Simulation summary

| formula | space group | case | theory | result | experiment |
|---|---|---|---|---|---|
| wurtzite SZn | - | - | GGA-PBEsol | lowest optical phonon frequency at Γ (imaginary shown as negative) 69.11 cm⁻¹; average high-frequency dielectric constant 5.990; n∞ (orientational average) 2.447; signed birefringence (nε − nω) 0.025 | SZn (phase not stated): electronic permittivity = 5.13, refractive index = 2.356 (Ag-activated); SZn (wurtzite, P63mc): size of the birefringence = 0.004 (single crystal, at 1400 nm) |
| Br2Cd3Cl2F2 | No. 69 | +1% uniaxial strain along [001] | DFT-LDA | conduction-band effective mass 0.28 m_e | - |